NiHf in P2<sub>1</sub>/m was studied in DFT-HSE06, where its lowest optical phonon frequency at Γ (imaginary shown as negative) equals 92.47 cm^-1.
Within MN12-SX, RuGa<sub>2</sub> in Fddd is found to have a calculated smallest direct gap of 1.570 eV.